Computed values

HSE06 hybrid DFT gives scheelite SrWO4 a magnetic moment per atom of 0.00 Bohr magnetons per atom.
r²SCAN+U predicts that the barium strontium copper oxide BaSrCu2O4 (P4/mmm) has a magnetic moment per atom of 0.00 Bohr magnetons per atom.